Task: estimate the ωB97M-V/SMD//B3LYP-D4 result for the fourth intermediate in the aqueous oxidation of the Ge-Si bond of Ge(OH)3-SiH3 (a cluster model of SiGe) by H2O2 with F⁻ (3 further explicit waters, etchant at 1 mol/L, its parts already together, multistep oxidation; at this point: with the bond broken and nothing in its place).
Answer: intrinsic atomic orbital charge on the central Ge 0.83 e and intrinsic atomic orbital charge on the leaving Si 1.02 e